Simulation summary

We ran r2SCAN meta-GGA on monoclinic OsRbCsO2F4 (No. 8) (under biaxial strain of +3% in the (001) plane) and found that its lattice parameter a is 10.74 Å, its unit cell dimension b is 6.443 Å, its mass per unit volume is 5.203 g cm⁻³, its average nearest-neighbor distance ⟨dNN⟩ is 2.146 Å and its out-of-plane strain ε⊥ for the (001) orientation is -2.623 %.